At the rVV10 level, orthorhombic Ir5 Nb2 Ta2 in Immm, orthorhombic (remark: doubtful: the cells may differ in a second way, such as a distortion that only some of them made, so their differences needn't come from the stated change) shows a density of states within about 0.4 eV of the Fermi energy of 0.606 states/eV per atom.
At the OFR2 level, indium on the zinc site in rhombohedral Al2 La1 Pd4 Zn1 in R-3m, rhombohedral (1 of 4 replaced) shows a density of states within about 0.4 eV of the Fermi energy of 0.460 states/eV per atom.
According to SOGGA, calcium on the strontium site (site 2 of 2) in trigonal Co1 Fe2 O9 Sr3 in P-3m1, trigonal (1 of 9 replaced) has a density of states within about 0.4 eV of the Fermi energy of 0.348 states/eV per atom, a spin polarization around the Fermi energy of -51.78 %, a net μ_spin per cell of 27.95 Bohr magnetons and a highest spin moment of any atom of 2.689 Bohr magnetons.
According to LDA, tetragonal Co2 Hf1 Si2 in I4/mmm, tetragonal has a density of states within about 0.4 eV of the Fermi energy of 0.568 states/eV per atom.
At the r2SCAN+SOC level, Al substituting for In in ZrIr2In in I4/mmm (1 in 8) shows a density of states within about 0.4 eV of the Fermi energy of 0.252 states/eV per atom.
At the vdW-DF level, cubic Cu7 Zn1 in Fm-3m, cubic shows a density of states within about 0.4 eV of the Fermi energy of 0.273 states/eV per atom.
At the HSE06 level, tetragonal Al3 Fe1 Mn2 in P4/mmm, tetragonal shows a density of states within about 0.4 eV of the Fermi energy of 0.344 states/eV per atom, a spin polarization around the Fermi energy of -30.83 % and a highest spin moment of any atom of 3.776 Bohr magnetons.
According to vdW-DF-C09, a neutral Ti-on-Mo antisite (site 3 of 3) in TiMo3S6Se2 in Pm (24-atom cell) has a density of states within about 0.4 eV of the Fermi energy of 0.573 states/eV per atom.
According to GAM, Zn substituting for Ga (site 1 of 4) in Mg2Ga9Al in P4/mmm (1 in 18) has a density of states within about 0.4 eV of the Fermi energy of 0.374 states/eV per atom.
At the rVV10 level, silver on the copper site in monoclinic Br6 Cu1 Mn1 in C2/m, monoclinic (1 of 4 replaced) (remark: doubtful: the cells may differ in a second way, such as a distortion that only some of them made, so their differences needn't come from the stated change) shows a density of states within about 0.4 eV of the Fermi energy of 0.624 states/eV per atom and a spin polarization around the Fermi energy of 11.30 %.
At the LDA level, boron on the carbon site (site 6 of 8) in orthorhombic C4 Si3 in Imm2, orthorhombic (12.5% B doping) shows a density of states within about 0.4 eV of the Fermi energy of 0.057 states/eV per atom.
At the v2-sregTM level, Nb7Ir6 in R-3m shows a density of states within about 0.4 eV of the Fermi energy of 0.854 states/eV per atom.